Experiment gives FeGe2 (I4/mcm) an ordered moment of 1 μB (for Fe, 4.2 K, approximate). PBEsol gives CuAl2-type iron digermanide a density of states within about 0.2 eV of the Fermi level of 0.502 states/eV per atom, a spin polarisation near the Fermi level of -26.75 %, a largest spin moment on one atom of 1.163 μB, a magnetocrystalline anisotropy (positive for an easy axis) of -0.142 meV/atom, a magnetocrystalline anisotropy per volume (positive for an easy axis) of -1.653 MJ/m³ and an orbital moment of the most magnetic element of 0.022 μB.

PET-OMat-S (machine-learned potential) predicts that UPtGe [P6̄2m] has a bulk modulus of 118 GPa.

r2SCANh gives GaAl₃BP₅ [R3m] a calculated smallest direct gap of 1.860 eV.

PBEsol predicts that Ca3Ag4In2 [C2/m] has a volume of 23.7 Å³/atom.

r²SCAN predicts that barium titanium sulfide (BaTiS₃) [P3m1] has a hole mass (harmonic mean over directions) of 0.978 m_e.

MACE-MPA-0 (machine-learned potential) gives Sr2CaAl7 [P-4m2] a bulk modulus of 43 GPa.

LDA gives LaZn4Ga2 [Cmmm] (at 5 GPa) a density of states within about 0.2 eV of the Fermi level of 0.313 states/eV per atom.

AM05 gives Ti₃Pd₅ [P4/mmm] (+2.4% uniaxial strain along [100], other dimensions held) a density of states within about 0.2 eV of the Fermi level of 0.715 states/eV per atom.

HSE06+D3(BJ) gives C₅H₃ClN₂O₂ [P1] (at 4 GPa) a calculated smallest direct gap of 3.555 eV.

r2SCAN+rVV10 gives Co₃RuNi₄Si₄ [Cc] (remark: doubtful: it includes the strain energy of another functional's geometry) a formation energy of -0.42 eV/atom.

PET-MAD-S 1.6 (machine-learned potential) predicts that Ta2Ir5RuGe4 [I4/mmm] (+2.4% biaxial strain in the (001) plane, other dimensions held) has an energy relative to the unstrained cell of 25.22 meV/atom and a mean in-plane stress, positive in tension of 10.90 GPa.

MACE-MPA-0 (machine-learned potential) gives Sc₃O₄Br [P4/mmm] a formation energy of -3.23 eV/atom.

SevenNet-0 (machine-learned potential) predicts that wurtzite-stannite copper zinc silicon selenide (+2% biaxial strain in the (010) plane, other dimensions held) has an energy relative to the unstrained cell of 7.103 meV/atom and a mean in-plane stress, positive in tension of 2.509 GPa.

r2SCAN+SOC gives In₇Te [Fm3̄m] (-1.5% uniaxial strain along [110]) (remark: doubtful: the k-mesh, or the interpolation on it, may be too coarse) a density of states within about 0.2 eV of the Fermi level of 0.358 states/eV per atom.

MN15-L predicts that Ca₂ZnS₃ [P3̄m1] has a mean electron effective mass of 0.46 m_e.

MACE-MPA-0 (machine-learned potential) predicts that TaMoRuCo₄Rh [Amm2] (+3% uniaxial strain along [100]) has an energy relative to the unstrained cell of 11.87 meV/atom and a uniaxial stress, positive in tension of 9.652 GPa.